Computed values

a-In–Ga–Zn–O with cation ratio In:Ga:Zn = 3:1:2, O atom (bonded to 2 In and 2 Zn; 3.19 Å from the defect) at an O vacancy holding one H (charge -1; as H on metal; the missing O was bonded to 3 In and 1 Zn; nearest metals In at 1.7 Å, In at 2.1 Å, In at 2.5 Å, In at 2.7 Å and Zn at 3.7 Å) / r2SCAN (remark: such values missed their lab check; a learned potential made the glass; it may ionize in a larger cell; metals trap two of the electrons, and in HSE06 such forms are almost never as stable as charge +1) / electric quadrupole coupling constant C_Q of the O-17 nucleus -1.59 MHz / EFG tensor asymmetry 0.08
interstitial O in loosely packed, low-density amorphous InGaZnO4 (4.75 g/cm³), charge -2, as an oxide ion, with O bonded to Ga at 1.99 Å, Zn at 2.02 Å, Zn at 2.10 Å, In at 2.18 Å / r2SCAN (remark: a learned potential made the glass) / highest harmonic LVM wavenumber of the defect in a rigid host 491 cm⁻¹ / atoms-in-molecules (AIM) charge on that oxygen atom -1.30 e